Computed values

PBEsol run on Sc₂GaAl₂N₅ (R-3m, rhombohedral), at the lattice parameters of Sc₂InAl₂N₅ finished: hole mass (harmonic mean over directions) = 0.569 m_e
PBE run on GaVC2 (P3m1), -1.5% uniaxial strain along [0001] finished: hole mass (harmonic mean over directions) = 0.738 m_e, energy relative to the unstrained cell = 1.892 meV/atom, uniaxial stress, positive in tension = -3.225 GPa
GFN1-xTB (tight binding) run on beta-Si3N4 (P63/m), +1.2% uniaxial strain along [1-100] finished: hole mass (harmonic mean over directions) = 1.720 m_e, energy relative to the unstrained cell = 1.181 meV/atom, uniaxial stress, positive in tension = 2.811 GPa
r²SCAN run on Ga₄SiO₈ (C2/m, monoclinic), under 1.5 GPa (remark: doubtful) finished: hole mass (harmonic mean over directions) = 4.386 m_e
PBE run on Sc₂Ge₂Te₅ (P-3m1, trigonal), under 2 GPa finished: hole mass (harmonic mean over directions) = 0.455 m_e
PBEsol run on half-Heusler TiNiGe finished: hole mass (harmonic mean over directions) = 0.877 m_e, shear modulus (Hill average) = 91.19 GPa, Young's modulus (Hill average) = 230.5 GPa, elastic constant C11 = 267.7 GPa, elastic constant C12 = 109.9 GPa
PBE run on ZrSiO₄ (F-43m, cubic), at the lattice parameters of GeSiO₄ (remark: doubtful) finished: hole mass (harmonic mean over directions) = 3.234 m_e
PBE run on Sr₂SnZrO₆ (Amm2, orthorhombic), under 8 GPa (remark: doubtful) finished: hole mass (harmonic mean over directions) = 1.305 m_e
LDA run on Sr2TiSnO6 (P4/mmm), +2.25% shear strain between [001] and [100] (remark: doubtful) finished: hole mass (harmonic mean over directions) = 1.102 m_e
PBE run on RbAlO₂ (Fd-3m, cubic), ε_biax = +3% in the (110) plane, all other strains zero (remark: doubtful) finished: hole mass (harmonic mean over directions) = 1.577 m_e, energy relative to the unstrained cell = 18.80 meV/atom
PBEsol run on Ca2LaNbO6 (Pmm2) (remark: doubtful) finished: hole mass (harmonic mean over directions) = 2.886 m_e
PBE run on pre-perovskite PbTiO₃ finished: hole mass (harmonic mean over directions) = 1.221 m_e
PBEsol run on YNbO₄ (I-4m2, tetragonal), +1% uniaxial strain parallel to [110] (remark: doubtful) finished: hole mass (harmonic mean over directions) = 2.748 m_e
PBE run on high cristobalite (SiO₂), under 4.5 GPa (remark: doubtful) finished: hole mass (harmonic mean over directions) = 1.555 m_e
PBE run on CaSnS₃ (R3m, rhombohedral) finished: hole mass (harmonic mean over directions) = 1.014 m_e
vdW-DF-cx run on In₂B₃N₅ (Fmm2, orthorhombic), under 1.5 GPa (remark: doubtful) finished: hole mass (harmonic mean over directions) = 1.078 m_e
r²SCAN run on TiSi3C4 (P3m1) finished: hole mass (harmonic mean over directions) = 0.644 m_e
r2SCAN+D3(BJ) run on YScInN₃ (P3m1, trigonal) (remark: doubtful) finished: hole mass (harmonic mean over directions) = 0.434 m_e
PBE run on SnSSe, freestanding sheet, biaxial strain ε∥ = +6% finished: hole mass (harmonic mean over directions) = 1.885 m_e, energy relative to the unstrained cell = 62.33 meV/atom, mean in-plane stress, positive in tension = 3.520 N/m
r²SCAN run on InGaO₃ (R-3, rhombohedral), +1.12% [1-100]/[11-20] shear strain (remark: doubtful) finished: hole mass (harmonic mean over directions) = 1.689 m_e
PBEsol run on 2H-YCuO₂ (P6₃/mmc, hexagonal) (remark: doubtful) finished: hole mass (harmonic mean over directions) = 1.727 m_e
PBEsol run on Hf₂ZrTiS₈ (I-4, tetragonal) finished: hole mass (harmonic mean over directions) = 0.479 m_e
LDA run on CsYCdSe₃ (Cmcm, orthorhombic), +3.6% [010]/[001] shear strain finished: hole mass (harmonic mean over directions) = 0.414 m_e, energy relative to the unstrained cell = 1.389 meV/atom, shear stress = 0.432 GPa
PBEsol run on rhombohedral Ba₂BiTaO₆, +0.8% (0001) biaxial strain (remark: doubtful) finished: hole mass (harmonic mean over directions) = 0.419 m_e
LDA run on Mo₂SSe₂Te (P3m1, trigonal) finished: hole mass (harmonic mean over directions) = 0.973 m_e
AM05 run on Na₂TaNbO₆ (R3, rhombohedral), -1.5% (0001) biaxial strain (remark: doubtful) finished: hole mass (harmonic mean over directions) = 2.496 m_e
PBE run on 14H-SiC (P3m1), -1.2% biaxial strain in the (0001) plane finished: hole mass (harmonic mean over directions) = 0.750 m_e [expt.: unstrained SiC (alpha, wurtzite, P63mc): hole mass = 1 m_e (300 K)]
PBE run on GaBP₂ (I2₁2₁2₁, orthorhombic) finished: hole mass (harmonic mean over directions) = 0.322 m_e, energy relative to the P-4m2 order = -45.89 meV/atom
PBEsol run on Y₂Mn₂O₇ (Fd-3m, cubic), -1% (110) biaxial strain (remark: doubtful) finished: hole mass (harmonic mean over directions) = 1.911 m_e
optB88-vdW run on InBN2 (R3m) finished: hole mass (harmonic mean over directions) = 0.316 m_e
PBE run on Mg2CdIn2SiO8 (Cm), +0.8% biaxial strain in the (001) plane (remark: doubtful) finished: hole mass (harmonic mean over directions) = 2.466 m_e
mBJ run on Al₃InO₆ (R3, rhombohedral) finished: hole mass (harmonic mean over directions) = 2.396 m_e